Formula & Symmetry & Method & Remark & Energy of mixing from BaSnO3 and BaTaO3 in the Pm-3m structure [meV/atom] \\
\hline
cubic SnTaBa2O6 & Fm-3m & DFT (PBEsol) & doubtful: the cell and its end members may not have kept one structure & 14.72 \\